Computed values

manganese in the core of the Σ = 19 (116)[1-10] symmetric tilt CSL boundary in bcc molybdenum, substituted for Mo, areal solute concentration 1.63 atoms/nm²; DFT (r2SCAN); shortest Mn-Mo distance 2.46 Å; Bader charge of the Mn solute -0.22 e; expansion normal to the boundary, relative to the clean one -0.12 Å